Simulation summary

ordered Sn0.5Ge2Si0.5N4 (space group I-4), neutral silicon-on-germanium antisite, 28-atom cell, from the pure elements / MACE-MPA-0 (machine-learned potential) / E_f -2.2 eV
ordered Ba0.5Sr0.5Ge (space group Pmc21), substitutional potassium on the barium site, 1 in 8 / DFT-HSE06 / energy of substitution 1.1 eV
La2GaAl2Ge (space group P-6m2) / DFT-r2SCAN / density of states N(E) averaged over approximately E_F ± 0.2 eV 0.405 states/eV per atom
MgCd5S4Te2 (space group Cm), Zn substituting for Cd (site 3 of 5), 1 in 15 / DFT-r2SCAN / energy of substitution -0.2 eV
Y5RhAu4 (space group P4/mmm), neutral yttrium vacancy (site 2 of 3), 40-atom cell / BLYP / density of states N(E) averaged over approximately E_F ± 0.4 eV 0.671 states/eV per atom
CaHI, sheet / MGGAC / EA 2.4 eV
RbSrCl2Br (space group P4/mbm), (100) face, 11.4 Å film / WC / ionization energy 6.5 eV
Lu2TlF7 (space group Cmmm), (100) face, 13.7 Å film / HISS / ionization energy 8.9 eV